- MnAl2PbO6 [R3, #146]: MACE-MPA-0 (machine-learned potential) (remark: not the ground state) G_VRH 54.91 GPa, VRH Young's modulus 147.7 GPa, elastic stiffness coefficient c11 267.2 GPa, elastic stiffness coefficient c12 141.9 GPa, elastic stiffness coefficient c13 98.47 GPa, elastic stiffness coefficient c33 232.5 GPa